crystal, symmetry, theory, remark, net moment [μB/atom]
trigonal AuHoSeS, P3m1, r²SCAN+rVV10, 4f moments left out, 0.00